Computed values

[PET-OMAD-S (machine-learned potential)] orthorhombic Hf2Ti5N7 (hafnium titanium nitride) (space group Immm) (remark: without LO-TO splitting): highest optical phonon frequency at Γ = 595 cm⁻¹